{"formula": "monoclinic Ni₃IrTe₈", "sg": "C2/m, No. 12", "xc": "r²SCAN+rVV10", "field gradient Vzz (Ir) [×10²¹ V/m²]": 9.36, "field gradient's asymmetry (Ir)": 0.19, "quadrupole coupling size (Ir) [MHz]": 185, "highest NQR line (Ir) [MHz]": 92.9}
{"formula": "monoclinic Cs₂HgCd₂Se₄", "sg": "C2/m, No. 12", "xc": "r²SCAN+rVV10", "field gradient Vzz (Hg) [×10²¹ V/m²]": 45.2, "field gradient's asymmetry (Hg)": 0.11}
{"formula": "monoclinic Ni₅Rh₂Pt₂", "sg": "C2/m, No. 12", "xc": "r2SCAN", "field gradient Vzz (Pt) [×10²¹ V/m²]": -1.89, "field gradient's asymmetry (Pt)": 0.88}
{"formula": "Pd5Pt4In4", "sg": "I4/m", "xc": "r2SCAN", "field gradient Vzz (Pt) [×10²¹ V/m²]": 6.94, "field gradient's asymmetry (Pt)": 0.37}
{"formula": "orthorhombic La₃IrIn", "sg": "Cmmm, No. 65", "xc": "r2SCAN", "field gradient Vzz (Ir) [×10²¹ V/m²]": -35.9, "field gradient's asymmetry (Ir)": 0.81, "quadrupole coupling size (Ir) [MHz]": 708, "highest NQR line (Ir) [MHz]": 390}
{"formula": "monoclinic Mg₂Ir₂Si₃", "sg": "C2/m, No. 12", "xc": "r2SCAN", "field gradient Vzz (Ir) [×10²¹ V/m²]": -10.6, "field gradient's asymmetry (Ir)": 0.62}
{"formula": "monoclinic La₅Ni", "sg": "Cm, No. 8", "xc": "r2SCAN", "field gradient Vzz (Ni) [×10²¹ V/m²]": 4.65, "field gradient's asymmetry (Ni)": 0.26, "quadrupole coupling size (Ni) [MHz]": 18.2, "highest NQR line (Ni) [MHz]": 9.22}
{"formula": "rhombohedral Ba₄IrO₆", "sg": "R3̄c, No. 167", "xc": "r2SCAN", "field gradient Vzz (Ir) [×10²¹ V/m²]": -28.2, "field gradient's asymmetry (Ir)": 0.60, "quadrupole coupling size (Ir) [MHz]": 556, "highest NQR line (Ir) [MHz]": 294}
{"formula": "orthorhombic CuHg₂InS₄", "sg": "Pmn2₁, No. 31", "xc": "r2SCAN", "field gradient Vzz (Hg) [×10²¹ V/m²]": -4.73, "field gradient's asymmetry (Hg)": 0.55}
{"formula": "trigonal HgZnNiF₆", "sg": "P3̄1c, No. 163", "xc": "r²SCAN+U", "field gradient Vzz (Ni) [×10²¹ V/m²]": 0.134, "quadrupole coupling size (Ni) [MHz]": 0.525, "highest NQR line (Ni) [MHz]": 0.263}
{"formula": "CoIrAl2", "sg": "P4/mmm", "xc": "r2SCAN", "field gradient Vzz (Co) [×10²¹ V/m²]": -0.60, "field gradient Vzz (Ir) [×10²¹ V/m²]": -2.30, "field gradient's asymmetry (Ir)": 0.00}
{"formula": "orthorhombic MgRh₂Pt", "sg": "Imma, No. 74", "xc": "r2SCAN", "field gradient Vzz (Pt) [×10²¹ V/m²]": 10.1, "field gradient's asymmetry (Pt)": 0.08}
{"formula": "Mn4Pd3Au8", "sg": "P4/mmm", "xc": "r2SCAN", "field gradient Vzz (Au) [×10²¹ V/m²]": 11.9, "field gradient's asymmetry (Au)": 0.11, "quadrupole coupling size (Au) [MHz]": 157, "highest NQR line (Au) [MHz]": 78.6}
{"formula": "hexagonal SmAuGe", "sg": "P6₃mc, No. 186", "xc": "r2SCAN", "field gradient Vzz (Au) [×10²¹ V/m²]": 31.6, "field gradient's asymmetry (Au)": 0.00, "quadrupole coupling size (Au) [MHz]": 418, "highest NQR line (Au) [MHz]": 209, "field gradient Vzz (Ge) [×10²¹ V/m²]": 0.75}
{"formula": "Zr2IrAu", "sg": "P4/mmm", "xc": "r2SCAN", "field gradient Vzz (Ir) [×10²¹ V/m²]": -4.16, "field gradient's asymmetry (Ir)": 0.00}
{"formula": "monoclinic Ba₃Au₂Sn₄", "sg": "C2/m, No. 12", "xc": "r2SCAN", "field gradient Vzz (Au) [×10²¹ V/m²]": 27.3, "field gradient's asymmetry (Au)": 0.12, "quadrupole coupling size (Au) [MHz]": 362, "highest NQR line (Au) [MHz]": 181}
{"formula": "orthorhombic Sc₂RhIrGa₄", "sg": "Amm2, No. 38", "xc": "r2SCAN", "field gradient Vzz (Ir) [×10²¹ V/m²]": 12.4, "field gradient's asymmetry (Ir)": 0.51, "quadrupole coupling size (Ir) [MHz]": 245, "highest NQR line (Ir) [MHz]": 128}
{"formula": "tetragonal TmPt₂Si₂", "sg": "I4/mmm, No. 139", "xc": "r2SCAN", "field gradient Vzz (Pt) [×10²¹ V/m²]": -3.79, "field gradient's asymmetry (Pt)": 0.00, "field gradient Vzz (Si) [×10²¹ V/m²]": -0.29}
{"formula": "tetragonal Sr₂Pt₄AuGe₃", "sg": "P4̄m2, No. 115", "xc": "r2SCAN", "field gradient Vzz (Au) [×10²¹ V/m²]": 5.21, "field gradient's asymmetry (Au)": 0.00}
{"formula": "KBa3IrO6", "sg": "R-3c", "xc": "r2SCAN", "field gradient Vzz (Ir) [×10²¹ V/m²]": 23.2, "field gradient's asymmetry (Ir)": 0.21, "quadrupole coupling size (Ir) [MHz]": 458, "highest NQR line (Ir) [MHz]": 231}
{"formula": "orthorhombic Ba₈RhAu₂Ga", "sg": "Cmmm, No. 65", "xc": "r2SCAN", "field gradient Vzz (Au) [×10²¹ V/m²]": -5.03, "field gradient's asymmetry (Au)": 0.67, "quadrupole coupling size (Au) [MHz]": 66.5, "highest NQR line (Au) [MHz]": 35.6}
{"formula": "FrHgPo", "sg": "Immm", "xc": "r²SCAN+rVV10", "field gradient Vzz (Hg) [×10²¹ V/m²]": 53.7, "field gradient's asymmetry (Hg)": 0.22, "quadrupole coupling size (Hg) [MHz]": 502, "highest NQR line (Hg) [MHz]": 253}
{"formula": "RbCoH3", "sg": "P63/mmc", "xc": "r2SCAN", "field gradient Vzz (Co) [×10²¹ V/m²]": 0.74}